## LaOH (space group R3̄m), neutral H vacancy, 24-atom simulation cell
HSE06 hybrid DFT results
computed largest energy gap near the Fermi level: 2.616 eV
computed energy gap between occupied and unoccupied states: 1.189 eV
total spin moment per cell: 1 μB
largest on-site spin moment: 0.043 μB

## Ga₂Al₃AsSb₄ (space group Cm)
DFT (PBEsol) results
atomic volume: 27.6 Å3/atom

## Pb₅S₄Se (space group I4/m)
SCAN+rVV10 results
computed E_gap: 0.61 eV

## ZrS₂ (space group Fd3̄m), (001) face, 5.1-Å-thick slab
HSE06 hybrid DFT results
electron affinity (EA): 4.38 eV

## Sr5Ge3 (space group I4/mcm), Si substituting for Ge (8-fold site), 1 in 12
TASK results
N(E) within ~0.4 eV of EF: 0.239 states/eV per atom

## Mo₂CrPtN (space group P4/mmm), neutral Cr vacancy, 30-atom cell, μi = μi(pure element)
r2SCAN meta-GGA results
remark: doubtful
formation energy: 1.18 eV

## Ba₂SbSnP (space group P2₁/m), (100) face, 14.7-Å-thick slab
HSE06 hybrid DFT results
ionization potential: 3.00 eV

## TiSiO₄ (space group I4₁md)
DFT (PBEsol) results
atomic volume: 9.1 Å3/atom

## GeTiSe₃ (space group R3̄), nanosheet, 1-layer slab
DFT-LDA results
N(E) within ~0.2 eV of EF: 0.644 states/eV per atom
spin polarisation near the Fermi level: 13.04 %
largest on-site spin moment: 0.090 μB

## MgMnAu₂ (space group P4/mmm), (110) face, 6.8-Å-thick slab
DFT (PBEsol) results
remark: doubtful
spin polarisation near the Fermi level: -33.53 %

## SrCa₂N₂ (space group P3̄m1), (112̄0) face, 5.9-Å-thick slab
r2SCAN meta-GGA results
ionization potential: 2.87 eV

## BiIn₃Te₆ (space group P2₁/m), nanosheet, 1-layer slab
HSE06+D3(BJ) results
remark: doubtful: it includes the strain energy of another functional's geometry
E_f: -0.16 eV per atom

## AlSCl (space group P3m1)
DFT-LDA results
atomic volume: 22.0 Å3/atom

## AuIn₂ (space group P31m), substitutional Ag impurity at the Au site (site 1 of 2), 1/9 substitution
r2SCAN meta-GGA results
N(E) within ~0.4 eV of EF: 0.404 states/eV per atom

## Be2ZnSe3 (space group Cc), (010) surface, 16.9 Å film
HSE06 hybrid DFT results
surface formation energy: 0.45 J/m²

## α-MnMoO4 (space group C2/m)
HSE06 hybrid DFT results
remark: not the ground state
computed largest energy gap near the Fermi level: 3.075 eV
computed energy gap between occupied and unoccupied states: 3.075 eV
largest on-site spin moment: 4.555 μB